Computed values

1. Sc1 V2 [No. 191]: PBEsol+DMFT maximum dynamically screened moment of a d shell in the paramagnetic state 0.346 μ_B, maximum instantaneous local moment of a d shell 1.991 μ_B, quasiparticle mass enhancement factor m*/m_b 1.347
2. HgS [Pm-3m], on the lattice of PbS: r2SCAN avg. NN distance r_NN 3.150 Å, average distance from the Hg site to its 8 nearest neighbors 3.150 Å
3. Al1 Cr1 Ga2 Rh4 [No. 123]: PBEsol speed of sound (longitudinal, polycrystalline) 5.803 km/s, transverse wave speed c_T in a polycrystalline solid 2.964 km/s, elastic Debye temperature θ_D 417.3 K
4. ZnMoSe4 [P2/c]: PBEsol ΔE_f -0.22 eV atom⁻¹
5. Ag2 Au6 Mn1 [No. 12], (100) in-plane biaxial strain of +1.2%: PBEsol cell volume per atom 16.8 Å^3/atom
6. Zr4RuAlC2 [P-6m2], at 4 GPa: PBEsol+DMFT maximum dynamically screened moment of a d shell in the paramagnetic state 0.163 μ_B, maximum instantaneous local moment of a d shell 1.490 μ_B, quasiparticle mass enhancement factor m*/m_b 1.075
7. LiN3 (lithium azide) [No. 166]: HSEsol CBM effective mass 1.50 m₀
8. Al1 Ga7 Se6 Te2 [No. 156], +2% axial strain in the [1-100] direction: r2SCAN+D3(BJ) avg. transverse strain ε_T -0.436 %
9. Li14P2N6O3 [P-3], +2.4% biaxial strain in the (0001) plane: TPSS (remark: doubtful) m_h* (harmonic average over directions) 2.550 m₀
10. Ag1 As2 Sc3 Te2 [No. 115]: PET-MAD-S 1.6 (machine-learned potential) cell volume per atom 28.6 Å^3/atom
11. K2CuC2O6 [Fdd2]: r2SCAN highest spin magnetic moment among all atomic sites 0.668 μ_B
12. Ni1 Pd2 Si4 [No. 12], -1.6% axial strain in the [100] direction: HSE06 electronic density of states near the Fermi level (within about 0.2 eV) 0.266 states/eV per atom, strain energy per atom 1.206 meV/atom, σ (uniaxial, tension positive) -1.607 GPa
13. Ag9 Ni1 Ta2 [No. 123]: PBEsol+SOC (remark: doubtful: a missing or small moment may come from starting with too little spin, or none) magnetic moment per atom 0.00 Bohr magnetons per atom
14. Al1 In1 N1 Sb1 [No. 11]: mBEEF calculated band gap 0.00 eV
15. Bi1 Cs1 Na2 [No. 59]: HSE06 (remark: doubtful) calculated band gap 0.46 eV
16. VTi5ZrN7 [R3m]: PBEsol theoretical density 5.978 g/cc, avg. NN distance r_NN 2.106 Å, a 2.998 Å, c-axis length 51.33 Å, average distance from the V site to its 6 nearest neighbors 2.072 Å
17. Nb6MnAl [Pm-3]: PET-OMat-S (machine-learned potential) lowest optical phonon frequency at Γ (imaginary shown as negative) 109.6 cm⁻¹
18. La2Sn2O7 [Fd-3m], +1.5% shear strain between [001] and [110]: PBE0 calculated band gap 5.19 eV [measured: unstrained La2Sn2O7 (pyrochlore, Fd-3m): band gap 4.3 eV]
19. TiV2SnS8 [P2/m]: r2SCAN+D3(BJ) magnetic moment per atom 0.17 Bohr magnetons per atom
20. Ir3Cu2 [R-3m]: TM (remark: doubtful: it includes the strain energy of another functional's geometry) ΔE_f 0.09 eV atom⁻¹
21. LiTaO3 (lithium tantalate) [No. 167], strained +4.5% in shear between [0001] and [1-100]: PET-OMAD-S (machine-learned potential) strain energy per atom 7.365 meV/atom, shear stress σ_s 4.877 GPa
22. Co4 Rh4 W1 [No. 8], (100) in-plane biaxial strain of +2%: SevenNet-0 (machine-learned potential) mean in-plane normal stress in the tension-positive convention 7.023 GPa
23. Al1 Pb1 Zn1 Zr1 [No. 47], (001) in-plane biaxial strain of -2.4%: r2SCAN a 4.082 Å, b lattice parameter 4.091 Å, c-axis length 4.606 Å, theoretical density 8.439 g/cc, avg. NN distance r_NN 2.889 Å, shortest Pb nearest-neighbour distance 2.889 Å
24. Pd6 Ta1 Zn1 [No. 123]: HSE12s electronic density of states near the Fermi level (within about 0.2 eV) 0.179 states/eV per atom
25. As3 Bi3 Nb4 Ta2 [No. 8], ε_biax = +3% in the (100) plane, all other strains zero: PBEsol electronic density of states near the Fermi level (within about 0.4 eV) 0.462 states/eV per atom, strain energy per atom 36.28 meV/atom, mean in-plane normal stress in the tension-positive convention 9.287 GPa
26. Ge4 Ni2 Pt1 [No. 166]: LDA electronic density of states near the Fermi level (within about 0.2 eV) 0.329 states/eV per atom
27. TiSi (titanium monosilicide) [No. 65], +0.5% axial strain in the [001] direction: r2SCAN electronic density of states near the Fermi level (within about 0.2 eV) 0.511 states/eV per atom, Fermi-surface average of v_F 4.609 10⁵ m/s, strain energy per atom 0.234 meV/atom, σ (uniaxial, tension positive) 1.028 GPa
28. Mg1 S6 Zn5 [No. 21], ε = -3% along [001], all other strain components zero: AM05 m_h* (harmonic average over directions) 0.454 m₀
29. Fe1 Pt5 [No. 123]: MACE-MPA-0 (machine-learned potential) polycrystalline shear modulus in the Voigt-Reuss-Hill approximation 69.56 GPa, E_VRH 190.8 GPa, C11 380.9 GPa, C12 149.0 GPa, C13 210.8 GPa, C33 324.4 GPa
30. Cd2 Mg1 O5 Zn2 [No. 1], (001) in-plane biaxial strain of -2%: HSE06 calculated minimum vertical band gap 1.931 eV
31. Bi1 Cl6 Na1 [No. 166]: WC cell volume per atom 32.1 Å^3/atom
32. CaO2 (calcium peroxide) [No. 15]: HSE06 cell volume per atom 12.5 Å^3/atom